According to r2SCAN molecular dynamics, the recoil ejection of ZnF from the surface of fluorinated wurtzite ZnO(0001), with 5.6 bridging F per nm² (one trajectory at a recoil energy of 6.233 eV, collective outward-normal kick to ZnF including bridging ligands, 3 Zn-O, 1 Zn-F and 2 F-Zn surface bonds, Zn 1.10 Å below the highest atom, 1.08 nm² cell, 0 K, departing species defined as the kicked atoms and any ligands hanging on them, excluding any that split off) (remark: may be off, as the trajectory didn't conserve energy well) has a drag-back force on the escaping fragment at 14.95 fs of 3.38 eV/Å, a drag-back force on the escaping fragment at 31.02 fs of 3.21 eV/Å, a drag-back force on the escaping fragment at 51.93 fs of 2.28 eV/Å, a drag-back force on the escaping fragment at 75.93 fs of 1.17 eV/Å, a drag-back force on the escaping fragment at 111.93 fs of 0.72 eV/Å and a drag-back force on the escaping fragment at 150.93 fs of 1.03 eV/Å.